Calculations on K3Ta4O12 [Im-3m] with r2SCAN yield a shear elastic modulus of 124 GPa and a Young modulus of 311 GPa.
With r2SCAN, we obtain for the rhombohedral Ca$_2$Zn$_{17}$ (10-11) surface [No. 166] (remark: on (10−11), next to Ca and Zn) a dissociation barrier of adsorbed CH$_4$ (r2SCAN) of 1.94 eV, a DFT-r2SCAN reaction barrier for CH$_4$ dissociation starting from the free molecule and clean surface of 1.721 eV, a r2SCAN dissociative adsorption energy of CH$_4$ (adjacent fragments) of 0.55 eV and a transition-state energy E$_{TS}$ for dissociative adsorption of CH$_4$ (r²SCAN) of 1.72 eV.